Simulation summary

| Formula | Space group | Method | Remark | Energy of mixing from Ba2CrNbO6 and Sr2CrNbO6 in the Fm-3m structure [meV/atom] |
|---|---|---|---|---|
| BaSrCrNbO6 | F-43m | PBEsol+U | not the ground state; doubtful: the cell and its end members may not have kept one structure | 6.293 |